| Compound | Symmetry | Method | Formation energy from the elements [eV per atom] |
|---|---|---|---|
| rhombohedral Ru$_{2}$Co$_{2}$NiAl$_{5}$ | R-3m | PBEsol | -0.67 |